Calculated properties

Q: What does HSE06 ΔSCF on r2SCAN+rVV10 geometries give for a surface Hf atom (bonded to 7 O; 1.8 Å below the adsorbate-free surface's top heavy atom) beside reacted BuPO3H2 (split into C4H10O3P (on Hf) and H (on O)) on OH-terminated m-HfO2(-111) (terminal OH: 2.3 nm⁻², bridging OH: 2.3 nm⁻²) (surface coverage 0.76 nm⁻²) (remark: its lab check passed, but had no case like this; its calibration, in a metal, may not carry over; other products may be lower; less sure for a transition metal in a compound)?
A: The Hf 4f7/2 core-level binding energy (CLBE, from the surface's pre-adsorption vacuum level, aligned to one measured peak) is 21.46 eV.

Q: What does PBEsol ΔSCF on r2SCAN+rVV10 geometries give for a Hf atom (in C10H11HfO; bonded to O and 10 C, and to O of the surface) of the adsorbed product of the step O-Hf(C5H5)2Cl* + H2O → O-Hf(C5H5)2(OH)* + HCl (earlier: HfCp2Cl2 binds at O-H and loses Cl as HCl) on SiO2(101) (α-cristobalite, single SiOH: 4.9 nm⁻²) (surface coverage 0.61 nm⁻²) (remark: its lab check passed, but had no case like this; its calibration, in a metal, may not carry over; the product may have lower forms; less sure for a transition metal in a compound)?
A: The Hf 4f7/2 core-level binding energy (CLBE, from the surface's pre-adsorption vacuum level, aligned to one measured peak) is 21.68 eV.